r2SCAN, with independent particles gives tetragonal In5Ag in No. 123 a film's extinction coefficient k at 193 nm of 1.66 and a film's refractive index n at 193 nm of 0.26.

r2SCAN, with independent particles gives cubic SnIrHf in No. 216 a film's extinction coefficient k at 193 nm of 2.59, a film's refractive index n at 193 nm of 1.97 and a thickness for an optical density of 3 at 193 nm of 41 nm.

r2SCAN+rVV10 with the gap of HSE06, with independent particles gives trigonal MnBiSbO6 in No. 149 a film's extinction coefficient k at 193 nm of 1.32 and a film's refractive index n at 193 nm of 2.40.

r2SCAN with the gap of HSE06, with independent particles gives rhombohedral BiDy3K4Se8 in No. 166 a film's extinction coefficient k at 193 nm of 1.38 and a film's refractive index n at 193 nm of 2.18.